Formula, Symmetry, Case, Functional, Remark, Result
Pb₂PF, R3̄m, -, LDA, doubtful: it includes the strain energy of another functional's geometry, formation energy -0.9 eV per atom
SrCaZr₂Al₈, Cm, "neutral antisite aluminum on the zirconium sublattice (AlZr) (next to 12 Al, 1 Sr and 3 Zr), 36-atom cell", GGA-PBEsol, -, mean radial shift ⟨Δr⟩ of the defect's first neighbours (negative if inward) 0.014 Å; maximum atomic displacement in the host lattice 0.180 Å
Al₄SbPAs₂, Pm, "neutral vacancy on the phosphorus sublattice (VP), 32-atom cell, from the pure elements", LAK, doubtful: it includes the strain energy of another functional's geometry, formation enthalpy 4.7 eV
TaW₂Si₆, C2/m, -, r2SCAN+SOC, -, calculated bandgap energy 0.0 eV
NiAs-type manganese selenide, P6₃/mmc, "gold atom occupying a manganese lattice site (AuMn), 1 in 18", GGA-PBE, -, total spin moment ms of the cell 4.011 μ_B; maximum site-projected spin moment 4.085 μ_B
MnFeCo, Fmm2, "(100) surface, 5.5 Å film", GGA-PBEsol, doubtful, net magnetic moment μ 2.1 μB/atom
In₂AlPSb₂, P3m1, -, GGA-PBEsol, -, wavenumber of the lowest-lying optical phonon at the Brillouin zone centre (negative if imaginary) 26.94 cm^-1
TiNiGe (100) surface, Pnma, 12.2 Å film, LDA, -, mean nearest-neighbour distance 2.348 Å; extent of the slab's atomic coordinates along the surface normal 11.35 Å; minimum atomic pair distance r_min 2.233 Å
ScBiO₂S, Cmcm, -, MACE-MPA-0 (machine-learned potential), -, cell volume per atom 16 Å³ per atom
NbFeSb (niobium iron antimonide), F4̄3m, "tungsten atom occupying a niobium lattice site (WNb), 1 in 8", GGA-PBE, -, energy of substitution 1.9 eV
Sb2S3, P-3m1, "sheet, 1 layer", PBE+D3(BJ), -, CBM effective mass 0.16 m_0
rock-salt YN, Fm-3m, "(001) surface, 9.7 Å film", LAK, -, VBM depth below vacuum 3.4 eV